Na2PtSe2 (space group Cmc21) by r2SCAN → static dielectric constant κ 12.0
ZnC$_{4}$N$_{6}$ (space group Pnma) by r²SCAN and r²SCAN+rVV10 (remark: has imaginary modes) → static dielectric constant κ 4.2
Li$_{2}$P$_{2}$S$_{6}$ (space group C2/m) by r2SCAN → static dielectric constant κ 8.9
K$_{3}$VO$_{3}$S (space group P2$_{1}$/m) by r2SCAN → static dielectric constant κ 6.9
CaLa2CrO6 (space group P-1) by r²SCAN+U and HSE06 → static dielectric constant κ 34.3
La$_{2}$MgPdO$_{6}$ (space group P2$_{1}$/c) by r2SCAN → static dielectric constant κ 20.0
NaZn$_{2}$(HPO$_{4}$)(PO$_{4}$) (space group P$\bar{1}$) by r2SCAN → static dielectric constant κ 5.7
BaPdF$_{6}$ (space group R$\bar{3}$) by r2SCAN → static dielectric constant κ 7.6
alpha-Rh$_{2}$O$_{3}$ by r2SCAN → static dielectric constant κ 16.2
LiO$_{2}$ (space group Pbca) by r²SCAN and HSE06 → static dielectric constant κ 13.3
C$_{5}$H$_{9}$N$_{2}$O$_{8}$Y (space group C222$_{1}$) by r²SCAN and r²SCAN+rVV10 → static dielectric constant κ 6.0
Ba$_{2}$NdMoO$_{6}$ (space group P$\bar{1}$) by r²SCAN+U and HSE06 → static dielectric constant κ 39.5
NiCr2S4 (space group C2/m) by r²SCAN and PBEsol+U → static dielectric constant κ 19.5
MgBe$_{2}$Se$_{3}$ (space group Cc) by r2SCAN → static dielectric constant κ 7.7
BaMg$_{2}$V$_{2}$O$_{8}$ (space group R$\bar{3}$) by r2SCAN → static dielectric constant κ 10.4
Ba$_{2}$OS (space group Pmn2$_{1}$) by r²SCAN and r²SCAN+rVV10 → static dielectric constant κ 17.0
CaMgIn$_{4}$S$_{8}$ (space group R3m) by r2SCAN → static dielectric constant κ 12.9
SnPO3F (space group P21/c) by r²SCAN and r²SCAN+rVV10 → static dielectric constant κ 8.4
olivine-type Mg$_{2}$GeSe$_{4}$ by r2SCAN → static dielectric constant κ 10.6
Nd$_{3}$NiAlS$_{7}$ (space group P6$_{3}$) by r²SCAN and HSE06 → static dielectric constant κ 14.6
AgAlP$_{2}$S$_{6}$ (space group Fdd2) by r2SCAN → static dielectric constant κ 9.7
Ca2Nb2O7 (space group P21) by r2SCAN → static dielectric constant κ 35.9; vs lab value: static permittivity 45 (298 K, approximate, at 50 MHz)
Fe11O12 (space group P-1) by r²SCAN+U and HSE06 → static dielectric constant κ 17.7
SrAg$_{2}$O$_{2}$ (space group I4$_{1}$/amd) by r2SCAN → static dielectric constant κ 25.9